Simulation summary

Task: estimate the transition-state theory on rev-vdW-DF2//r2SCAN+rVV10 result for the reaction [C4H9O3P]H* + RuO4 → [C4H9O3P]ORuO2(OH)* at a full inhibitor layer of butylphosphonic acid (bound by BuPO3H2 + OH* → PC4H10O3* + H2O; 0.7 per nm²) on methylated a-SiO2 representing SiOCH, with surface densities of 2.8 nm⁻² for Si-CH3 and 1.4 nm⁻² for OH (1.45 nm² surface unit cell, gas-phase pressure of 10 Pa) (remark: not checked against measurements; one patch of a glass that a learned potential made; the slab may have a lower form; with estimated vibrations).
Answer: log10 of the net rate per site in s⁻¹, ignoring competing reactions (150 °C) -6.1, log10 of the net rate per site in s⁻¹, ignoring competing reactions (250 °C) -4.7 and log10 of the net rate per site in s⁻¹, ignoring competing reactions (350 °C) -4.4